At the DFT-r2SCAN level, Pb substituting for Zn in zinc-blende ZnSe in F-43m (12.5% Pb) shows a lattice parameter a of 5.823 angstrom, a mean distance between the dopant and its 4 nearest neighbours of 2.806 angstrom and a relative variation of the volume per atom of 8.583 %.